Simulation summary

When ScIn2S4 (Imma) (spin-orbit: if heavy) is calculated with r2SCAN with the coupling to phonons, the Sommerfeld constant from r2SCAN with any spin-orbit coupling correction included is 14.11 mJ/(mol K²).